First-principles data

Q: What does PBE give for Sc(Zr) in HfZrTiN3 (space group P3m1) (substituted fraction x = 1/4)?
A: The density of states within about 0.4 eV of the Fermi level is 0.346 states/eV per atom.

Task: estimate the PBE result for W(Ta) in TaPbSe2 (space group P-6m2) (dopant: W, 25%) (remark: doubtful).
Answer: density of states within about 0.4 eV of the Fermi level 0.254 states/eV per atom

Task: estimate the PBE result for H(i)× in Ti2CSn MAX phase (32 atoms per supercell).
Answer: density of states within about 0.4 eV of the Fermi level 0.472 states/eV per atom

Task: estimate the GFN1-xTB (tight binding) result for As substituting for Se (site 7 of 7) in Nb2W2SSe7 (space group Pm) (1 in 14).
Answer: density of states within about 0.4 eV of the Fermi level 0.661 states/eV per atom

Task: estimate the PBEsol result for O(i)× in ZrN (space group P63/mmc) (36 atoms per supercell).
Answer: density of states within about 0.4 eV of the Fermi level 0.254 states/eV per atom

Task: estimate the LDA result for ScTe (space group P63/mmc).
Answer: density of states within about 0.4 eV of the Fermi level 0.548 states/eV per atom

Q: What does PBE+D3(BJ) give for Sb(S) (site 4 of 4) in NbW2MoS8 (space group P-6m2) (dopant: Sb, 12.5%) (remark: doubtful)?
A: The density of states within about 0.4 eV of the Fermi level is 0.118 states/eV per atom.

Q: What does GFN1-xTB (tight binding) give for V(S)× (next to 3 Mo) in ZrMoS4 (space group P-6m2) (54 atoms per supercell)?
A: The density of states within about 0.4 eV of the Fermi level is 0.250 states/eV per atom.